With MACE-MPA-0 (machine-learned potential), we obtain for BaOSnSr2 (P4/mmm) a GH of 31.17 GPa, a Young's modulus (Voigt–Reuss–Hill average) of 75.73 GPa, a frequency of the highest optical mode at Γ in the computed cell of 194.6 1/cm, an excess enthalpy over a mechanical mixture of Pm-3m Ba3SnO and Pm-3m Sr3SnO of 18.77 meV atom⁻¹, a ν (Hill average) of 0.215 and a longitudinal acoustic velocity (polycrystalline average) of 4.137 km s⁻¹.